{"formula": "gas-phase reaction Ti(C5Me5)Et3 → Ti(C5Me5)HEt2 + C2H4", "xc": "PBE0-D3(BJ)", "magnitude of the imaginary vibrational frequency at the first-order saddle point [cm^-1]": 94, "C···H separation in the TS structure for the bond undergoing scission [Å]": 2.456, "Ti···C separation in the TS structure for the bond undergoing scission [Å]": 3.303, "Ti···H separation in the TS structure for the nascent bond [Å]": 1.724}
{"formula": "gas-phase reaction SiH4 → SiH2 + H2", "xc": "PBE0-D3(BJ)", "magnitude of the imaginary vibrational frequency at the first-order saddle point [cm^-1]": 1111, "shortest Si-H distance in the transition state (breaking bond) [Å]": 1.524, "longest Si-H distance in the transition state (breaking bond) [Å]": 1.636, "d‡(H···H), forming bond [Å]": 1.157}
{"formula": "gas-phase reaction Al(CH3CH(CH2)CH3)2(Me-amd) → Al(CH3NC(CH2)NCH3)(CH3CH(CH2)CH3) + CH3CH(CH3)CH3", "case": "Me-amd: N,N'-dimethylacetamidinate", "xc": "PBE0-D3(BJ)", "ν‡ (magnitude of the imaginary frequency) [cm^-1]": 1350, "TS C···H distance (bond cleavage) [Å]": 1.532, "TS Al···C distance (bond cleavage) [Å]": 2.245, "TS C···H distance (bond formation) [Å]": 1.409}
{"formula": "the gas-phase reaction SeHCl → Se + HCl", "xc": "ωB97M-V", "magnitude of the imaginary vibrational frequency at the first-order saddle point [cm^-1]": 640, "Se···H separation in the TS structure for the bond undergoing scission [Å]": 2.005, "Se···Cl separation in the TS structure for the bond undergoing scission [Å]": 2.394, "Cl···H separation in the TS structure for the nascent bond [Å]": 1.348}
{"formula": "the gas-phase reaction AlH2(vinyl) → AlH3 + C2H2", "xc": "PBE0-D3(BJ)", "magnitude of the imaginary vibrational frequency at the first-order saddle point [cm^-1]": 674, "C···H separation in the TS structure for the bond undergoing scission [Å]": 1.890, "Al···C separation in the TS structure for the bond undergoing scission [Å]": 2.135, "Al···H separation in the TS structure for the nascent bond [Å]": 1.639}
{"formula": "the gas-phase reaction Al(nPr)Cl2 → AlHCl2 + propene", "xc": "PBE0-D3(BJ)", "magnitude of the imaginary vibrational frequency at the first-order saddle point [cm^-1]": 661, "C···H separation in the TS structure for the bond undergoing scission [Å]": 1.736, "Al···C separation in the TS structure for the bond undergoing scission [Å]": 2.065, "Al···H separation in the TS structure for the nascent bond [Å]": 1.654}
{"formula": "the gas-phase reaction BMe2(O2CH) → BHMe2 + CO2", "xc": "PBE0-D3(BJ)", "magnitude of the imaginary vibrational frequency at the first-order saddle point [cm^-1]": 466, "C···H separation in the TS structure for the bond undergoing scission [Å]": 1.628, "B···O separation in the TS structure for the bond undergoing scission [Å]": 1.744, "B···H separation in the TS structure for the nascent bond [Å]": 1.282}
{"formula": "gas-phase reaction Bi(NMe2)3 + HF → BiF(NMe2)2 + HNMe2", "xc": "PBE0-D3(BJ)", "magnitude of the imaginary vibrational frequency at the first-order saddle point [cm^-1]": 176, "F···H separation in the TS structure for the bond undergoing scission [Å]": 1.125, "Bi···N separation in the TS structure for the bond undergoing scission [Å]": 2.259, "N···H separation in the TS structure for the nascent bond [Å]": 1.282, "Bi···F separation in the TS structure for the nascent bond [Å]": 2.859}
{"formula": "the gas-phase reaction MnCp2 + NH3 → MnCp(NH2) + CpH", "xc": "PBE0-D3(BJ)", "remark": "a ground state's spin is unsure", "magnitude of the imaginary vibrational frequency at the first-order saddle point [cm^-1]": 539, "N···H separation in the TS structure for the bond undergoing scission [Å]": 1.600, "Mn···C separation in the TS structure for the bond undergoing scission [Å]": 3.316, "C···H separation in the TS structure for the nascent bond [Å]": 1.237, "Mn···N separation in the TS structure for the nascent bond [Å]": 1.991}
{"formula": "gas-phase reaction Ge(OEt)2 → Ge(OH)(OEt) + C2H4", "xc": "PBE0-D3(BJ)", "magnitude of the imaginary vibrational frequency at the first-order saddle point [cm^-1]": 1852, "C···H separation in the TS structure for the bond undergoing scission [Å]": 1.354, "O···C separation in the TS structure for the bond undergoing scission [Å]": 1.938, "O···H separation in the TS structure for the nascent bond [Å]": 1.303}
{"formula": "gas-phase reaction Sn(dmamp)2 + H2O → Sn(OH)(dmamp) + Hdmamp", "case": "dmamp: 1-dimethylamino-2-methyl-2-propoxo", "xc": "PBE0-D3(BJ)", "magnitude of the imaginary vibrational frequency at the first-order saddle point [cm^-1]": 217, "O···H separation in the TS structure for the bond undergoing scission [Å]": 1.341, "Sn···O separation in the TS structure for the bond undergoing scission [Å]": 2.414, "O···H separation in the TS structure for the nascent bond [Å]": 1.084, "Sn···O separation in the TS structure for the nascent bond [Å]": 2.403}
{"formula": "gas-phase reaction Ta(N(CH3)2)5 → Ta(CH3NCH2)(N(CH3)2)3 + HN(CH3)2", "xc": "PBE0-D3(BJ)", "ν‡ (magnitude of the imaginary frequency) [cm^-1]": 1446, "TS C···H distance (bond cleavage) [Å]": 1.418, "TS Ta···N distance (bond cleavage) [Å]": 2.277, "TS N···H distance (bond formation) [Å]": 1.358}
{"formula": "gas-phase reaction TiCp2Me2 + NH3 → TiCpMe2(NH2) + CpH", "xc": "PBE0-D3(BJ)", "magnitude of the imaginary vibrational frequency at the first-order saddle point [cm^-1]": 1060, "N···H separation in the TS structure for the bond undergoing scission [Å]": 1.428, "Ti···C separation in the TS structure for the bond undergoing scission [Å]": 3.910, "C···H separation in the TS structure for the nascent bond [Å]": 1.320, "Ti···N separation in the TS structure for the nascent bond [Å]": 2.010}
{"formula": "gas-phase reaction Hf(MeCp)2Me(OMe) + NH3 → Hf(MeCp)Me(NH2)(OMe) + MeCpH", "xc": "PBE0-D3(BJ)", "magnitude of the imaginary vibrational frequency at the first-order saddle point [cm^-1]": 754, "N···H separation in the TS structure for the bond undergoing scission [Å]": 1.497, "Hf···C separation in the TS structure for the bond undergoing scission [Å]": 3.953, "C···H separation in the TS structure for the nascent bond [Å]": 1.269, "Hf···N separation in the TS structure for the nascent bond [Å]": 2.160}
{"formula": "gas-phase reaction Si(OMe)4 + H2O → Si(OH)(OMe)3 + MeOH", "xc": "PBE0-D3(BJ)", "magnitude of the imaginary vibrational frequency at the first-order saddle point [cm^-1]": 835, "O···H separation in the TS structure for the bond undergoing scission [Å]": 1.289, "Si···O separation in the TS structure for the bond undergoing scission [Å]": 1.837, "O···H separation in the TS structure for the nascent bond [Å]": 1.128, "Si···O separation in the TS structure for the nascent bond [Å]": 1.877}
{"formula": "gas-phase reaction Zr(MeCp)2Me(OMe) + NH3 → Zr(MeCp)2(NH2)(OMe) + CH4", "xc": "PBE0-D3(BJ)", "magnitude of the imaginary vibrational frequency at the first-order saddle point [cm^-1]": 1341, "N···H separation in the TS structure for the bond undergoing scission [Å]": 1.316, "Zr···C separation in the TS structure for the bond undergoing scission [Å]": 2.588, "C···H separation in the TS structure for the nascent bond [Å]": 1.384, "Zr···N separation in the TS structure for the nascent bond [Å]": 2.309}
{"formula": "the gas-phase reaction ZrMe4 + H2S → ZrMe3(SH) + CH4", "xc": "PBE0-D3(BJ)", "magnitude of the imaginary vibrational frequency at the first-order saddle point [cm^-1]": 599, "S···H separation in the TS structure for the bond undergoing scission [Å]": 1.517, "Zr···C separation in the TS structure for the bond undergoing scission [Å]": 2.341, "C···H separation in the TS structure for the nascent bond [Å]": 1.617, "Zr···S separation in the TS structure for the nascent bond [Å]": 2.838}
{"formula": "gas-phase reaction ZrF4 + H2O → ZrF3(OH) + HF", "xc": "PBE0-D3(BJ)", "magnitude of the imaginary vibrational frequency at the first-order saddle point [cm^-1]": 364, "O···H separation in the TS structure for the bond undergoing scission [Å]": 1.292, "Zr···F separation in the TS structure for the bond undergoing scission [Å]": 2.261, "F···H separation in the TS structure for the nascent bond [Å]": 1.073, "Zr···O separation in the TS structure for the nascent bond [Å]": 2.070}
{"formula": "gas-phase reaction Al(CH3CH(CH2)CH3)3 → Al(CH3CH(CH2)CH3)2(CH3) + CH3CHCH2", "xc": "PBE0-D3(BJ)", "ν‡ (magnitude of the imaginary frequency) [cm^-1]": 453, "length of the breaking C-C bond at the TS [Å]": 2.134, "TS Al···C distance (bond cleavage) [Å]": 2.027, "TS Al···C distance (bond formation) [Å]": 2.156}
{"formula": "gas-phase reaction HfF4 + H2S → HfF3(SH) + HF", "xc": "PBE0-D3(BJ)", "magnitude of the imaginary vibrational frequency at the first-order saddle point [cm^-1]": 440, "S···H separation in the TS structure for the bond undergoing scission [Å]": 1.649, "Hf···F separation in the TS structure for the bond undergoing scission [Å]": 2.169, "F···H separation in the TS structure for the nascent bond [Å]": 1.141, "Hf···S separation in the TS structure for the nascent bond [Å]": 2.643}
{"formula": "the gas-phase reaction NH2CH2CH2NH2 → CH2CHNH2 + NH3", "xc": "PBE0-D3(BJ)", "ν‡ (magnitude of the imaginary frequency) [cm^-1]": 941, "TS C···H distance (bond cleavage) [Å]": 1.804, "TS C···N distance (bond cleavage) [Å]": 1.556, "TS N···H distance (bond formation) [Å]": 1.126}
{"formula": "gas-phase reaction TaF4(NEtMe) → TaHF4 + MeN=CHMe", "xc": "PBE0-D3(BJ)", "magnitude of the imaginary vibrational frequency at the first-order saddle point [cm^-1]": 353, "C···H separation in the TS structure for the bond undergoing scission [Å]": 1.819, "Ta···N separation in the TS structure for the bond undergoing scission [Å]": 2.196, "Ta···H separation in the TS structure for the nascent bond [Å]": 1.855}
{"formula": "the gas-phase reaction W(OEt)5 → W(OH)(OEt)4 + C2H4", "xc": "ωB97M-V", "magnitude of the imaginary vibrational frequency at the first-order saddle point [cm^-1]": 1062, "C···H separation in the TS structure for the bond undergoing scission [Å]": 1.233, "O···C separation in the TS structure for the bond undergoing scission [Å]": 2.231, "O···H separation in the TS structure for the nascent bond [Å]": 1.585}
{"formula": "gas-phase reaction Si(NHtBu)(NMe2)3 → Si(NH2)(NMe2)3 + Me2C=CH2", "xc": "PBE0-D3(BJ)", "magnitude of the imaginary vibrational frequency at the first-order saddle point [cm^-1]": 950, "C···H separation in the TS structure for the bond undergoing scission [Å]": 1.720, "N···C separation in the TS structure for the bond undergoing scission [Å]": 1.639, "N···H separation in the TS structure for the nascent bond [Å]": 1.123}
{"formula": "gas-phase reaction GaH2(tBu) → GaH3 + Me2C=CH2", "xc": "PBE0-D3(BJ)", "magnitude of the imaginary vibrational frequency at the first-order saddle point [cm^-1]": 888, "C···H separation in the TS structure for the bond undergoing scission [Å]": 1.653, "Ga···C separation in the TS structure for the bond undergoing scission [Å]": 2.154, "Ga···H separation in the TS structure for the nascent bond [Å]": 1.666}
{"formula": "gas-phase reaction TiCp(NMe2)3 + H2 → TiCpH(NMe2)2 + HNMe2", "xc": "PBE0-D3(BJ)", "magnitude of the imaginary vibrational frequency at the first-order saddle point [cm^-1]": 1115, "transition-state H-H bond length (bond being broken) [Å]": 0.968, "Ti···N separation in the TS structure for the bond undergoing scission [Å]": 2.164, "N···H separation in the TS structure for the nascent bond [Å]": 1.378, "Ti···H separation in the TS structure for the nascent bond [Å]": 2.005}
{"formula": "gas-phase reaction IrCl3 + H2 → IrHCl2 + HCl", "xc": "ωB97M-V", "magnitude of the imaginary vibrational frequency at the first-order saddle point [cm^-1]": 642, "transition-state H-H bond length (bond being broken) [Å]": 1.420, "Ir···Cl separation in the TS structure for the bond undergoing scission [Å]": 2.394, "Cl···H separation in the TS structure for the nascent bond [Å]": 1.511, "Ir···H separation in the TS structure for the nascent bond [Å]": 1.591}
{"formula": "gas-phase reaction TeHCl → Te + HCl", "xc": "PBE0-D3(BJ)", "magnitude of the imaginary vibrational frequency at the first-order saddle point [cm^-1]": 743, "Te···H separation in the TS structure for the bond undergoing scission [Å]": 1.926, "Te···Cl separation in the TS structure for the bond undergoing scission [Å]": 2.648, "Cl···H separation in the TS structure for the nascent bond [Å]": 1.477}
{"formula": "the gas-phase reaction SiMe3(iPr) → SiHMe3 + propene", "xc": "PBE0-D3(BJ)", "magnitude of the imaginary vibrational frequency at the first-order saddle point [cm^-1]": 741, "C···H separation in the TS structure for the bond undergoing scission [Å]": 1.645, "Si···C separation in the TS structure for the bond undergoing scission [Å]": 2.320, "Si···H separation in the TS structure for the nascent bond [Å]": 1.640}
{"formula": "gas-phase reaction Si(NEt2)4 + NH3 → Si(NH2)(NEt2)3 + HNEt2", "xc": "PBE0-D3(BJ)", "magnitude of the imaginary vibrational frequency at the first-order saddle point [cm^-1]": 948, "N···H separation in the TS structure for the bond undergoing scission [Å]": 1.363, "Si···N separation in the TS structure for the bond undergoing scission [Å]": 1.947, "N···H separation in the TS structure for the nascent bond [Å]": 1.193, "Si···N separation in the TS structure for the nascent bond [Å]": 2.088}
{"formula": "gas-phase reaction SnMe(NMe2)3 + NH3 → Sn(NH2)(NMe2)3 + CH4", "xc": "PBE0-D3(BJ)", "magnitude of the imaginary vibrational frequency at the first-order saddle point [cm^-1]": 1470, "N···H separation in the TS structure for the bond undergoing scission [Å]": 1.243, "Sn···C separation in the TS structure for the bond undergoing scission [Å]": 2.618, "C···H separation in the TS structure for the nascent bond [Å]": 1.470, "Sn···N separation in the TS structure for the nascent bond [Å]": 2.178}
{"formula": "gas-phase reaction InEt2(hmds) → InHEt(hmds) + C2H4", "case": "hmds: bis(trimethylsilyl)amido", "xc": "PBE0-D3(BJ)", "magnitude of the imaginary vibrational frequency at the first-order saddle point [cm^-1]": 895, "C···H separation in the TS structure for the bond undergoing scission [Å]": 1.666, "In···C separation in the TS structure for the bond undergoing scission [Å]": 2.366, "In···H separation in the TS structure for the nascent bond [Å]": 1.875}